Simulation summary

Mo(110) (clean surface), reaction Hf(NMe2)4 → C8H23HfN4* + H* (by C-H scission; Hf(NMe2)4 = tetrakis(dimethylamido)hafnium) at a full inhibitor layer of trimethoxy(propyl)silane (bound by Si(nPr)(OMe)3 → SiC5H13O2* + CH2O* + ½ H2; 2.0 per nm²), 1.54 nm² supercell | rev-vdW-DF2//r²SCAN+rVV10 (remark: not checked against measurements; the inhibitors move aside, over an unknown barrier) | apparent barrier (transition state vs. separated reactants) 0.53 eV | surface reaction barrier starting from the adsorbed state 1.18 eV | TS energy on the inhibited surface relative to that on the uninhibited surface, each at its best site 3.35 eV | E(adsorbed products) − E(separated reactants) -0.48 eV
low-density a-InGaZnO4 (ρ = 4.75 g/cm³), Ga atom (neighbours O at 1.84, 1.85, 1.85 and 1.91 Å; nearest metal Ga at 3.06 Å; 4.77 Å from the defect) at an O vacancy (charge +1; the missing O was bonded to 1 In and 1 Ga; nearest metals Ga at 1.9 Å, In at 1.9 Å, In at 3.2 Å, Zn at 3.5 Å and Zn at 3.9 Å) | LAK on r²SCAN geometries (remark: not checked against measurements; a learned potential made the glass; the isotropic part lacks core polarization; this form is never the stable one in HSE06) | A_iso(⁶⁹Ga) 17.2 MHz | ⁶⁹Ga principal hyperfine coupling (smallest in magnitude) 14.5 MHz | principal ⁶⁹Ga HFCC (middle in magnitude) 14.7 MHz | ⁶⁹Ga HFC tensor principal value of greatest magnitude 22.3 MHz